DFT results

Calculations on AlCu$_4$Pr (space group Cmmm) with r²SCAN yield a shear modulus of 48 GPa and a Young's modulus of 126 GPa. Calculations on Pt$_5$Se$_4$ (space group I4/m) with r²SCAN yield a shear modulus of 13 GPa and a Young's modulus of 38 GPa. With r²SCAN, we obtain for AsRhTi (space group Pnma) a shear modulus of 82 GPa and a Young's modulus of 216 GPa. Calculations on Er2GaTe (space group Cmcm) with r²SCAN yield a shear modulus of 44 GPa and a Young's modulus of 110 GPa. Calculations on Bi$_4$Cl$_2$O$_5$ (space group P2$_1$/c) with r²SCAN+rVV10 yield a shear modulus of 17 GPa and a Young's modulus of 43 GPa. Calculations on Li2MoBr6 (space group R-3) with r²SCAN+U+rVV10 yield a shear modulus of 10 GPa and a Young's modulus of 25 GPa. Calculations on Al$_2$Ge$_3$Ho$_2$ (space group C2/m) with r²SCAN yield a shear modulus of 37 GPa and a Young's modulus of 96 GPa. Calculations on Co$_2$Ga$_2$Ge (space group P-3m1) with r²SCAN yield a shear modulus of 82 GPa and a Young's modulus of 210 GPa. Calculations on AlB$_6$V$_2$ (space group P6/mmm) with r²SCAN yield a shear modulus of 192 GPa and a Young's modulus of 458 GPa. With r²SCAN, we obtain for Sc5MgIn2 (space group Amm2) a shear modulus of 35 GPa and a Young's modulus of 90 GPa. Calculations on MnP-type CrP with LDA yield a shear modulus of 155 GPa and a Young's modulus of 381 GPa. Calculations on Br$_2$F$_2$Ge (space group C2/c) with r²SCAN+rVV10 yield a shear modulus of 5 GPa and a Young's modulus of 13 GPa.